In6N2P3Sb (Pm), neutral N vacancy (site 2 of 2), 24-atom cell by DFT-r2SCAN → average DOS within approximately ±0.4 eV of the Fermi level 0.163 states/eV per atom
MnRh2Al (Fm-3m), Ni substituting for Mn, 1 in 8 by DFT-r2SCAN → average DOS within approximately ±0.4 eV of the Fermi level 0.525 states/eV per atom, spin polarisation in the vicinity of the Fermi level 54.25 %, net spin magnetic moment per cell 32.69 μB, highest spin moment of any atom 3.847 μB
C1 N3 Nb2 Ti2 (P4mm, #99), O replacing N (site 3 of 3), 1 of 12 replaced by SG4 → average DOS within approximately ±0.4 eV of the Fermi level 0.441 states/eV per atom
Co1 Fe1 Pt2 (Cmmm, #65), Ru replacing Fe, 1 of 8 replaced by DFT-r2SCAN → average DOS within approximately ±0.4 eV of the Fermi level 0.653 states/eV per atom, spin polarisation in the vicinity of the Fermi level -45.19 %, net spin magnetic moment per cell 46.89 μB, highest spin moment of any atom 3.407 μB
Rh4ZnGe2 (P4/mmm), Cd substituting for Zn, 1 in 4 by DFT-HSE06 → average DOS within approximately ±0.4 eV of the Fermi level 0.281 states/eV per atom
Cu1 La1 O3 (R$\bar{3}$c, #167) by TM → average DOS within approximately ±0.4 eV of the Fermi level 0.260 states/eV per atom
As1 Ba1 Sb1 (P2$_1$/m, #11), La replacing Ba, 1 of 8 replaced by DFT-r2SCAN → average DOS within approximately ±0.4 eV of the Fermi level 0.273 states/eV per atom
Sb1 Sr4 Te3 (Pm$\bar{3}$m, #221), neutral missing Sr atom (next to 6 Te), 32-atom simulation cell by r2SCAN+SOC → average DOS within approximately ±0.4 eV of the Fermi level 0.824 states/eV per atom
Hf2 Nb1 S8 Zr1 (P3m1, #156), Br replacing S (site 1 of 8), 1 of 32 replaced by r2SCAN+D3(BJ) → average DOS within approximately ±0.4 eV of the Fermi level 0.296 states/eV per atom
Ge1 Pd4 Se8 (R$\bar{3}$m, #166), neutral H at an interstitial site, 26-atom simulation cell by HSE12 → average DOS within approximately ±0.4 eV of the Fermi level 0.274 states/eV per atom
Nb1 S4 W1 (P1, #1), neutral H at an interstitial site, 36-atom simulation cell by optB88-vdW → average DOS within approximately ±0.4 eV of the Fermi level 0.398 states/eV per atom
TaNbSi2P2 (P4mm) by r2SCAN+SOC → average DOS within approximately ±0.4 eV of the Fermi level 0.219 states/eV per atom
MgY2Ag5 (I4/mmm), neutral Ag-on-Mg antisite, 32-atom cell by r2SCAN+D3(BJ) → average DOS within approximately ±0.4 eV of the Fermi level 0.484 states/eV per atom
Nb2WSi3C6 (P3m1), neutral C vacancy (site 5 of 6), 48-atom cell by DFT-r2SCAN → average DOS within approximately ±0.4 eV of the Fermi level 0.291 states/eV per atom
Ag5 Ca2 Zn2 (P4/mmm, #123), neutral missing Ag atom (next to 2 Zn), 36-atom simulation cell by DFT-PBEsol → average DOS within approximately ±0.4 eV of the Fermi level 0.396 states/eV per atom
Pd4 Ru1 Ti3 (P4/mmm, #123), Au replacing Pd (next to 8 Pd, 1 Ru and 5 Ti), 1 of 16 replaced by BEEF-vdW → average DOS within approximately ±0.4 eV of the Fermi level 0.599 states/eV per atom